Simulation summary

[GGA-PBEsol] HfTa5Ti4Si6 (space group Amm2) (remark: doubtful: it includes the strain energy of another functional's geometry): energy of formation = -0.74 eV/atom
[GGA-PBEsol] Tl2CdGeTe4 (space group I-42m): energy of formation = -0.22 eV/atom
[GGA-PBEsol] wurtzite beryllium selenide (space group P63mc): energy of formation = -0.80 eV/atom
[GGA-PBEsol] TlAs (space group Pm-3m): energy of formation = 0.30 eV/atom
[revPBE] PbSrNb2O6 (space group I-42m) (remark: doubtful: it includes the strain energy of another functional's geometry): energy of formation = -2.37 eV/atom
[PET-OMat-S (machine-learned potential)] TaSi4C3Ge2 (space group R3m) (remark: doubtful: it includes the strain energy of another functional's geometry): energy of formation = 0.10 eV/atom
[GGA-PBE] SiGeO4 (space group P21/c): energy of formation = -2.09 eV/atom
[PBEsol+D3] Mg2ZnPAs (space group P3m1) (remark: doubtful: it includes the strain energy of another functional's geometry): energy of formation = -0.51 eV/atom
[GGA-PBE] Mg4S2SeTe (space group P3m1) (remark: doubtful: it includes the strain energy of another functional's geometry): energy of formation = -1.18 eV/atom
[LDA] AlBN2 (space group P-6m2) (remark: doubtful: it includes the strain energy of another functional's geometry): energy of formation = -0.59 eV/atom
[r²SCAN] GeTiO4 (space group P321): energy of formation = -2.47 eV/atom
[PBEsol+D3(BJ)] chalcopyrite ZnSnAs2 (space group I-42d): energy of formation = -0.10 eV/atom; vs experiment: formation enthalpy -58.6 kJ/mol
[r²SCAN] silicon dioxide (space group Ima2) (remark: doubtful: it includes the strain energy of another functional's geometry): energy of formation = -3.04 eV/atom; vs experiment: SiO2 (phase not stated): formation enthalpy -911 kJ/mol
[optB86b-vdW] WSeTe (space group P-6m2) (remark: doubtful: it includes the strain energy of another functional's geometry): energy of formation = -0.26 eV/atom
[GGA-PBE] K2MoCl3Br3 (space group R3m): energy of formation = -1.31 eV/atom
[LDA] GeSSe (space group P3m1): energy of formation = -0.23 eV/atom
[PET-OMat-S+D3(BJ) (machine-learned potential)] MgZn2S2Se (space group P3m1): energy of formation = -0.99 eV/atom
[LDA] GeHf2C2Sn (space group P3m1): energy of formation = 0.16 eV/atom
[SCAN] HfZrTi2Ge2Si6 (space group C2) (remark: doubtful: it includes the strain energy of another functional's geometry): energy of formation = -0.47 eV/atom
[PET-MAD-S 1.6 (machine-learned potential)] In2S2Se (space group Cc): energy of formation = -0.72 eV/atom
[PET-MAD-S 1.6+D3(BJ) (machine-learned potential)] Be2Zn2S3Se (space group P3m1): energy of formation = -1.04 eV/atom
[r²SCAN] TaMo5N6 (space group C2/m) (remark: doubtful: it includes the strain energy of another functional's geometry): energy of formation = -0.61 eV/atom
[PET-OMat-S (machine-learned potential)] HgZnSTe (space group R3m): energy of formation = -0.31 eV/atom
[r²SCAN] LaAg2 (space group P6/mmm): energy of formation = -0.29 eV/atom
[GGA-PBE] Co4InGa (space group P-6m2) (remark: doubtful: it includes the strain energy of another functional's geometry): energy of formation = 0.23 eV/atom
[PBE+D3(BJ)] BiSbSeTe2 (space group R3m): energy of formation = -0.25 eV/atom
[LAK] CdMg3Te4 (space group Cm) (remark: doubtful: it includes the strain energy of another functional's geometry): energy of formation = -0.87 eV/atom
[GGA-PBEsol] La4BiSb (space group Cmmm) (remark: doubtful: it includes the strain energy of another functional's geometry): energy of formation = -0.84 eV/atom
[MACE-MPA-0 (machine-learned potential)] 2H-carborundum (space group P63mc), started as wurtzite: energy of formation = -0.27 eV/atom; vs experiment: SiC (phase not stated): formation enthalpy -67 kJ/mol (298 K)
[PBE+U] Ni2Tl3O4 (space group Fddd): energy of formation = -0.77 eV/atom
[MACE-MPA-0 (machine-learned potential)] Mg2Zn3Te5 (space group Imm2): energy of formation = -0.65 eV/atom
[GGA-PBEsol] InAlP2 (space group P-4m2): energy of formation = -0.37 eV/atom